- monoclinic indium aluminum nitride (InAlN2) [Cm], Zr-for-Al substitution: derived from HSE06, and from a hydrogen-like model (on r2SCAN+rVV10's band mass), and from the study of a defect (r2SCAN+rVV10, against HSE06's band edges) formation energy of ionized Zr with the Fermi level at the conduction band minimum 1.33 eV